Calculated properties

When the band of the antisymmetric deformation of CH3 bonded to O (2 modes per cell) at the reacting site before the step OMe* → O* + CH3* (earlier: OMe is adsorbed alone) on bare Mo(110) (1.1 nm² cell) is calculated with DFT (PBEsol) (remark: not checked against measurements), the I$_{IR}$ per cell (E ⊥ surface) is 0.0 km/mol. We ran HSE06 ΔSCF on r2SCAN+rVV10 geometries on a surface Ti atom (bonded to 5 O, and to F of the adsorbate; 0.7 Å below the adsorbate-free surface's top heavy atom; one of 2 alike) beside intact adsorbed MoF6 on bare TiO$_2$ anatase (101) surface (adsorption density 0.86 nm⁻²) (remark: its lab check passed, but had no case like this; its calibration, in a metal, may not carry over; at best metastable, as a reacted form is lower; less sure for a transition metal in a compound) and found that its Ti 2p3/2 BE (vs. E$_{vac}$ of the adsorbate-free surface, one-point calibration to experiment) is 463.70 eV.